DFT-PBEsol run on Sc2NiAl [P4/mmm] finished: computed energy gap = 0.0 eV